| compound | symmetry | case | theory | remark | result |
|---|---|---|---|---|---|
| reactant complex of the gas-phase oxidative addition Ir(EtCp)(CO) + HCl → IrH(EtCp)Cl(CO) | - | triplet multiplicity | ωB97M-V//ωB97X-D3(BJ) | not checked against measurements; strong spin-orbit coupling is left out | enthalpy relative to the separated reactants at 298 K -22.8 kJ mol⁻¹ |
| bare Cu(111) surface | - | C atom (in C8H8O2Ru; bonded to H, 2 C and Ru; one of 4 alike) of reacted tricarbonyl(1,3-cyclohexadiene)ruthenium (split into C8H8O2Ru (on Cu) and CO (on Cu)), adsorbate coverage of 1.14 per nm² | PBEsol ΔSCF on r2SCAN+rVV10 geometries | not checked against measurements; other products may be lower | core-level C 1s binding-energy shift (relative to C bonded to H, 2 C and Ru in gaseous Ru(chd)(CO)3, a mean over 4 such atoms, after adding the adsorbate-free surface's work function) -1.69 eV |
| surface obtained by adsorbing 7.0 HF per nm² on the bare (001) face of anatase TiO2 | - | removal of one surface atom as H2O(g), surface unit cell of 1.28 nm² | r2SCAN+rVV10 | not checked against measurements; a rebuilt layer, which a real surface needn't reach; an upper bound; the starting surface has a lower form | energy required for removal at the least strongly held site found, any ligands being taken from the surface 1.14 eV |
| amorphous In-Zn mixed oxide with a molar In-to-Zn ratio of 1:3 | - | Zn atom (bonded to 4 O; 3.42 Å from the defect) at an O vacancy (charge 0; the missing O was bonded to 1 In and 3 Zn; nearest metals Zn at 1.8 Å, Zn at 1.9 Å, In at 2.2 Å, Zn at 2.8 Å and Zn at 3.4 Å) | DFT-r2SCAN | such values missed their lab check; a learned potential made the glass | ⁶⁷Zn quadrupole coupling constant (C_Q) 16.0 MHz; EFG asymmetry parameter η 0.51 |
| monoclinic HfO2 | P21/c | C–La complex (CO–LaHf), charge -2, spin 1/2, on the O site with 4 Hf at a mean 2.20 Å, about C1 symmetry, nucleus: O with 3 Hf at 2.03 to 2.10 Å, 2.84 Å from the atom with the most spin | DFT-HSE06 | - | ¹⁷O principal hyperfine coupling constant (smallest in magnitude) -3.87 MHz; oxygen-17 hyperfine interaction tensor eigenvalue with the middle absolute value -4.08 MHz; ¹⁷O principal hyperfine coupling constant (largest in magnitude) -10.2 MHz; core correction A1c to the ¹⁷O Fermi-contact hyperfine coupling 1.35 MHz |
| bare W(110) surface | - | surface W atom (bonded to 10 W, and to B of the adsorbate; level with the adsorbate-free surface's top heavy atom) beside the adsorbed product of the step BH3 → BH2* + H*, adsorbate coverage of 0.88 per nm² | r2SCAN on r2SCAN+rVV10 geometries | the product may have lower forms | ground-state partial charge on W from Bader analysis 0.12 e; net Bader charge of the core-ionized tungsten atom, core-hole charge included -0.47 e |
| Hf_Zn near the a-HfO2/a-InGaZn4O7 interface | - | a-InGaZn4O7 side, 7.0 Å from interface 1, site with 4 O nearest neighbors | HISS | one site in one model; shallow levels aren't counted | lowest-formation-energy charge state across the whole amorphous InGaZn4O7 band gap 2 e |
| gaseous WHF4 | - | name: tetrafluorohydridotungsten | G0W0@ωB97X-D3(BJ)//ωB97X-D3(BJ) | not checked against measurements | ionization energy of occupied level 7, counted from the highest, degenerate levels grouped 15.5 eV; ionization energy of occupied level 8, counted from the highest, degenerate levels grouped 15.9 eV; ionization energy of occupied level 9, counted from the highest, degenerate levels grouped 16.8 eV; ionization energy of occupied level 10, counted from the highest, degenerate levels grouped 17.2 eV; ionization energy of occupied level 11, counted from the highest, degenerate levels grouped 17.6 eV; ionization energy of occupied level 12, counted from the highest, degenerate levels grouped 17.9 eV |
| borosilicate glass with four B to 15 Si (modelled as Si30B8O72) | - | one triplet O2 molecule, at one cell's bottleneck, in a ring of 6 Si, 2 B and 8 O atoms, centred 2.21 Å from the nearest atom of the undisturbed glass, closest contact O to O 2.47 Å | r2SCAN on r2SCAN+rVV10 geometries | not checked against measurements; the glass is a bond-switching model; the search can miss sites where the gas takes an electron or reacts | Ea for permeation (highest transition state on the easiest route through the glass vs. the free gas) 0.73 eV; Ea for diffusion (highest transition state on the easiest route through the glass vs. the most stable site) 0.84 eV |
| In2O3 with an amorphous structure | - | In atom (bonded to 6 O at 2.09 to 2.39 Å), defect-free, melt-quenched sample 5 | r2SCAN with semicore states | such values missed their lab check, which had only other elements; a learned potential made the glass | ¹¹⁵In nuclear quadrupole coupling constant (C_Q) -189 MHz |
| CoAl | Pm-3m | (001)[100] shear loading, all other σij = 0 | DFT-PBEsol | not checked against measurements | shear strain (engineering) at peak stress 28 % |
| C | Fd-3m | substitutional W dopant (WC), charge +1, spin 1/2, about D2d symmetry, nucleus: C with 4 C at 1.54 to 1.56 Å, 2.96 Å from the atom with the most spin, mean of 8 alike | PBEsol on HSE06 geometries | - | ¹³C isotropic hyperfine parameter a_iso 1.43 MHz; b(¹³C) (where A∥ = a + 2b) 0.70 MHz; Voronoi atomic spin population ρ 0.004 electrons |
| MgO | - | N–H complex (N_O–H_i), charge +1, spin 1/2, about Cs symmetry, nucleus: N with 1 H at 1.02 Å and 6 Mg at 2.17 to 2.30 Å, part of the defect and with the most spin | DFT-HSE06 | - | a_iso(¹⁴N) 18.5 MHz; nitrogen-14 anisotropic hyperfine parameter (A∥ − a)/2 35.7 MHz; CQ(¹⁴N) -5.53 MHz; EFG asymmetry parameter η 0.77; Voronoi atomic spin population ρ 0.690 electrons; s-orbital spin population in the atom's PAW sphere 0.016 electrons |
| amorphous In-Ga-Zn oxide (In:Ga:Zn = 3:1:2) | - | In atom (bonded to 5 O and 1 H; to 5 O without the defect; 2.10 Å from the defect) at an O vacancy holding two H (charge 0; as two H on metals; the missing O was bonded to 4 In; nearest metals In at 2.1 Å, In at 2.2 Å, In at 2.5 Å, In at 2.5 Å and Ga at 3.6 Å) | LAK on r2SCAN geometries | such values missed their lab check, which had only other elements; a learned potential made the glass | ¹¹⁵In nuclear quadrupole coupling constant (C_Q) 209 MHz |
| clean nickel (111) surface | - | ordered monolayer of the carboxylic acid C12H24O3 (R-COOH → RCOO* + ½ H2, R = 11-hydroxyundecyl) | rev-vdW-DF2 | not checked against measurements; a small difference, which magnifies errors | ΔE_rxn per additional molecule for a coverage change from 3.85 to 4.81 nm⁻² (exothermic if negative) -1.7 eV; ΔE_rxn per additional molecule for a coverage change from 4.81 to 5.50 nm⁻² (exothermic if negative) -1.5 eV |
| O vacancy in the near-interface region of SiO2 on polar-face Al0.25Ga0.75N | - | interface 2: N-polar Al0.25Ga0.75N (000-1) vs. amorphous SiO2, site 1.8 Å inside the SiO2, bonded to 1 Ga + 1 Si | DFT-HSE06 | one site in one model; the defect moves or rebonds away from this site | total spin magnetisation in charge state +1 1 Bohr magnetons; smallest Si-Ga spacing across the vacancy for defect charge +1 2.93 Å; largest atomic Hirshfeld spin population, on Ga, charge state +1 0.39 Bohr magnetons |
| short-circuited TiN(111)/Pca2_1-Hf0.5Zr0.5O2(001)/TiN(111) heterostructure with each electrode terminated by its Ti plane | - | 8-cation-layer single-domain film, chemically ordered alloy, rock-salt TiN electrodes strained to match it, abrupt interfaces, polarization relative to cubic fluorite, O-enriched top interface (1/6 atom added per outermost cation), polarized toward the bottom electrode | TASK on r2SCAN+rVV10 geometries | not checked against measurements; the film became distorted at an interface | out-of-plane electric field in the film (negative when opposite to the polarization) -3.3 MV/cm |
| amorphous Ga-Zn mixed oxide with a molar Ga-to-Zn ratio of 1:1 | - | O atom (bonded to 3 Ga; 3.95 Å from the defect) at interstitial H (charge +1; as a hydroxyl; nearest metals Zn at 2.4 Å, Zn at 2.4 Å, Zn at 2.6 Å, Ga at 2.7 Å and Zn at 2.7 Å) | DFT-r2SCAN | not checked against measurements; a learned potential made the glass; includes a lasting rearrangement of the glass; without the cell's charged background, about 0.2 eV higher per unit of positive charge; with the core hole its sign may differ | initial-state ΔBE(O 1s) vs. the O mean in the defect-free film 1.11 eV; initial-state contribution to the O 1s binding energy shift, referenced to the same atom with no defect present 0.03 eV |
| substitutional F at the O site in a-InGaZnO with In:Ga:Zn = 4:2:3 | - | on O site, pre-defect bond distances to Ga/In/In = 1.85/2.09/2.14 Å | DFT-HSE06 | a learned potential made the glass; not checked against measurements; one site in one model | Fermi level, counted upwards from the conduction band minimum, at which the ion takes two electrons and parts into a neutral O vacancy and a distant ion (charge +1) 0.84 eV |
| amorphous phase of In-Ga-Zn-O with 1:2:1 cation stoichiometry | - | O atom (bonded to 2 In, 1 Ga and 1 Zn; 3.12 Å from the defect) at an O vacancy (charge 0; the missing O was bonded to 2 Ga and 1 Zn; nearest metals Zn at 1.6 Å, Ga at 1.7 Å, Ga at 2.3 Å, Ga at 2.8 Å and Zn at 3.7 Å) | DFT-r2SCAN | such values missed their lab check; a learned potential made the glass | ¹⁷O quadrupole coupling constant (C_Q) 1.78 MHz; EFG asymmetry parameter η 0.63 |
| InAl3As4 | P-43m | interstitial Cr, an ordered alloy | DFT-r2SCAN | - | nearest-neighbor Cr-As distance (charge state +2) 2.54 Å |
| 2H-WS2 | P63/mmc | N–H complex (N_S–H_i), 2H structure, cell fixed at measured values, net charge 0, local symmetry C_3v | DFT-PBEsol | - | N–H bond length at the defect 1.029 Å |
| bare Al(111) | - | band of the Mo-F stretch of F bonded to Al and Mo (the 3rd highest in wavenumber of 3 such; one mode per cell) at the reacting site after the step MoF6 → MoF5* + F*, 1.1 nm² cell | rev-vdW-DF2 | the product may have lower forms | average bond length for the stretching mode 2.181 Å |
| reaction 2 Al(C2H5)3(g) + 1/3 Ru3(CO)12(g) → RuAl2(s) + 6 C2H4(g) + 4 CO(g) + 3 H2(g) | - | - | optB88-vdW//rev-vdW-DF2 | this method missed its lab check, putting depositions too far uphill | reaction energy (electronic) 6.57 eV; reaction free energy at 200 °C with each gas at 1 bar -1.24 eV; reaction free energy at 300 °C with each gas at 1 bar -2.64 eV; reaction free energy at 400 °C with each gas at 1 bar -4.02 eV |